Calculated properties

| Formula | Space group | Theory | Bulk modulus [GPa] |
|---|---|---|---|
| Rh3Ni2Ca | P6/mmm | r²SCAN | 166 |
| Al2Pt2Ir | I4/mmm | r²SCAN | 226 |
| AlNi5P | P4/mmm | r²SCAN | 206 |
| CuYBaSe3 | P2_1/m | r²SCAN | 48 |
| Ta26NdC27 | Fm-3m | r²SCAN | 325 |
| ordered Hf0.875Zr0.125O2 | I-4m2 | r²SCAN | 200 |
| Tm2OS2 | P2_1/c | r2SCAN+rVV10 | 108 |
| ordered Ge0.25Si0.75C | P-43m | r2SCAN+rVV10 | 220 |
| Ti9N10 | P-4 | r²SCAN | 259 |
| W4PdS8 | P6_3mc | r²SCAN | 78 |
| Al3Pm8N6 | P2_1/m | r²SCAN | 112 |
| HfTi2Sn3B2O9N2 | P312 | r²SCAN | 40 |
| Na5TlC12(BH4)2 | P2_1/m | r2SCAN+rVV10 | 60 |
| Pb2AlTi5 | P4/mmm | r²SCAN | 87 |
| NiWSi | Pnma | r²SCAN | 266 |
| Pd3NaGe2 | Imma | r²SCAN | 103 |
| HfTaN2 | P4/mmm | r²SCAN | 315 |
| PtCs2Te2S | P2_1/m | r2SCAN+rVV10 | 24 |
| RhPd2BiTe2 | Pnma | GGA-PBEsol | 120 |
| Mo2TaHfC4 | Pnnm | r²SCAN | 321 |
| Pd3Zr | P6_3/mmc | r²SCAN | 185 |
| PaPt5Al | P4/mmm | r²SCAN | 203 |
| Cs11Sb3O13 | P1 | r²SCAN | 18 |
| TaScGe | I4/mmm | r²SCAN | 125 |
| Al2PdNi3Hf2 | Pn-3m | r²SCAN | 171 |
| NaAuSc6I12 | R-3 | r2SCAN+rVV10 | 23 |
| Bi3Pt2Ni | P6_3/mmc | r²SCAN | 112 |
| Pd7Nb3Te2 | Immm | GGA-PBEsol | 64 |
| RhCaO3 | P2_1/m | r²SCAN | 158 |
| NiMoO4 | P-1 | r2SCAN+U+rVV10 | 141 |
| HfOs2Si | Fm-3m | r²SCAN | 273 |
| Zr2Al2S2F7 | I4/mmm | r²SCAN | 117 |